DFT results

BaGa2Pd2Sc in P-3m1, No. 164, (10-10) facet, terminated by PdGa over BaSc by DFT (r2SCAN) => tensile surface stress averaged over directions -0.3 N/m
BCs3P2 in C2/c, No. 15, neutral V_{P} center, under phosphorus-rich conditions by r2SCAN+rVV10 => formation energy 3.79 eV